Computed values

Compound, Symmetry, Case, Theory, Substitution energy [eV]
Ta2RhAl3, P63/mmc, "substitutional vanadium impurity at the Ta site, 1-in-12 replacement", PBEsol, 0.67
CuPbF6, P-1, "point defect Au_Cu, 1-in-4 replacement", r²SCAN, 3.13